Simulation summary

At the r²SCAN ΔSCF on r²SCAN+rVV10 geometries level, a surface Ru atom (bonded to 4 H and 9 Ru, and to Al of the adsorbate; 0.2 Å above the adsorbate-free surface's top heavy atom; one of 2 alike) beside intact adsorbed AlH3(NMe3) on Ru(0001) with 1 ML of H in fcc sites (adsorption density 0.99 nm⁻²) (remark: its lab check passed, but had no case like this) shows a Ru 3d5/2 BE (vs. E_F, one-point calibration to experiment) of 279.97 eV, a ruthenium 3d5/2 core-electron binding energy shift (ΔCEBE) from the same level in the substrate of -0.03 eV, a Ru 3d5/2 XPS shift due to initial-state effects, measured from the substrate's own peak of -0.13 eV and a screening component of the substrate-referenced ruthenium 3d5/2 binding-energy shift of 0.10 eV.